We ran PBEsol on a (010)-oriented Co2FeScSb2 surface [No. 31] (8.2 Å thick) and found that its mean nearest-neighbour (NN) spacing is 2.417 Å, its slab thickness d between the centres of the outermost atoms is 6.234 Å and its minimum nearest-neighbour distance is 2.217 Å. When a (101)-oriented In2ZnPd3 surface [No. 123] (6.0 Å thick) is calculated with r2SCAN, the mean nearest-neighbour (NN) spacing is 2.629 Å, the slab thickness d between the centres of the outermost atoms is 4.993 Å and the minimum nearest-neighbour distance is 2.524 Å. We ran r2SCAN on a (10-10)-oriented AlAg2Y3 surface [No. 164] (17.5 Å thick) and found that its mean nearest-neighbour (NN) spacing is 3.023 Å, its slab thickness d between the centres of the outermost atoms is 16.05 Å and its minimum nearest-neighbour distance is 2.886 Å. We ran r2SCAN+D3(BJ) on a sheet of Sn4SSe7 [Cm] (2 layers) and found that its mean nearest-neighbour (NN) spacing is 2.674 Å, its thickness excluding van der Waals radii is 9.450 Å and its average layer-to-layer distance is 6.226 Å. When a (100)-oriented Zn3CaGe2 surface [No. 12] (14.4 Å thick) is calculated with r2SCAN, the mean nearest-neighbour (NN) spacing is 2.629 Å, the slab thickness d between the centres of the outermost atoms is 13.30 Å and the minimum nearest-neighbour distance is 2.475 Å. We ran PBEsol on a thin (100)-oriented layer of AlZn2CaSi (thickness ≈ 12 Å, indexed as {100} in the underlying tetragonal cell, Sr substituted for the outermost Ca) and found that its mean nearest-neighbour (NN) spacing is 2.595 Å, its thickness excluding van der Waals radii is 10.48 Å and its first-neighbor distance from a substitutional site to the film's host atoms is 3.185 Å. We ran PBEsol on a thin (100)-oriented layer of SrBa2S3 (approx. thickness: 11 Å, orientation: {110} (parent cubic basis), substitution: Pb for outermost Ba) and found that its mean nearest-neighbour (NN) spacing is 2.923 Å, its thickness excluding van der Waals radii is 8.627 Å and its first-neighbor distance from a substitutional site to the film's host atoms is 2.793 Å. We ran PBEsol on a (010)-oriented CoFeSi surface [No. 62] (5.6 Å thick) and found that its mean nearest-neighbour (NN) spacing is 2.339 Å, its slab thickness d between the centres of the outermost atoms is 4.152 Å and its minimum nearest-neighbour distance is 2.295 Å. When a (100)-oriented CuYS2 surface [No. 62] (19.9 Å thick) is calculated with HSE06, the mean nearest-neighbour (NN) spacing is 2.396 Å, the slab thickness d between the centres of the outermost atoms is 19.07 Å and the minimum nearest-neighbour distance is 2.287 Å. We ran r2SCAN on a (10-10)-oriented ZnMo2 surface [No. 164] (19.1 Å thick) and found that its mean nearest-neighbour (NN) spacing is 2.579 Å, its slab thickness d between the centres of the outermost atoms is 17.46 Å and its minimum nearest-neighbour distance is 2.409 Å. When the (11-20) surface of IrCo2Pt [R-3m] (4.0 Å film) is calculated with r2SCAN, the mean nearest-neighbour (NN) spacing is 2.451 Å, the slab thickness d between the centres of the outermost atoms is 2.596 Å and the minimum nearest-neighbour distance is 2.287 Å. We ran r2SCAN on a (11-20)-oriented InPd2Ti surface [No. 194] (8.7 Å thick) and found that its mean nearest-neighbour (NN) spacing is 2.598 Å, its slab thickness d between the centres of the outermost atoms is 6.725 Å and its minimum nearest-neighbour distance is 2.530 Å. When a (11-20)-oriented InKO2 surface [No. 194] (6.6 Å thick) is calculated with HSE06, the mean nearest-neighbour (NN) spacing is 2.203 Å, the slab thickness d between the centres of the outermost atoms is 6.245 Å and the minimum nearest-neighbour distance is 2.017 Å. When a nanosheet of tellurium disulfide [No. 5] (1-layer) is calculated with HSE06+D3, the mean nearest-neighbour (NN) spacing is 2.175 Å, the thickness excluding van der Waals radii is 1.532 Å, the a-axis lattice constant is 4.337 Å and the b-axis lattice constant is 4.801 Å. When a thin (110)-oriented layer of Ru2TiSi (approximately 15 Å thick, with Sn on the outermost Si sites) is calculated with PBEsol, the mean nearest-neighbour (NN) spacing is 2.541 Å, the thickness excluding van der Waals radii is 13.56 Å and the first-neighbor distance from a substitutional site to the film's host atoms is 2.650 Å. We ran HSE06 on the (11-20) surface of CdGaSbSe [R3m] (15.1 Å film) and found that its mean nearest-neighbour (NN) spacing is 2.550 Å, its slab thickness d between the centres of the outermost atoms is 13.62 Å and its minimum nearest-neighbour distance is 2.394 Å.